| formula | symmetry | method | calculated band-gap energy [eV] |
|---|---|---|---|
| Al2GeSe | Pmmm | HSE06 | 0.00 |